Crystal	Space group	Functional	Remark	Result
Ga2Al2N3As	Pm	hybrid DFT (HSE06)	-	atomic volume 13.2 Å3/atom
intermetallic Hf2Ru	I4/mmm	PET-OMAD-S (machine-learned potential)	-	atomic volume 18.1 Å3/atom
ordered AuBr1.5Cl0.5	Pm	HISS	doubtful: the run may have ended in a false, metastable or unconverged electronic or spin state	average DOS within approximately ±0.2 eV of the Fermi level 0.607 states/eV per atom
MgCd2SSe2	Cmc21	r2SCAN+SOC	-	hole effective mass (harmonic mean over directions) 0.487 m_e